DFT results

Formula  Symmetry  Functional  Result
hexagonal Ti₆AlSn  P6̄m2, no. 187  DFT-r2SCAN  r2SCAN work of adhesion to Zn(0001) 2.37 J/m²; Wad/W_coh with Zn(0001) (r2SCAN) 3.048
tetragonal TiCuGeAs  P4/nmm, no. 129  DFT-r2SCAN  r2SCAN work of adhesion to Zn(0001) 0.99 J/m²; interfacial energy with Zn(0001) (r2SCAN) 0.50 J/m²; Wad/W_coh with Zn(0001) (r2SCAN) 1.274